1. CdCuAgSiTe4 (I-4): HSE computed E_g^dir 1.48 eV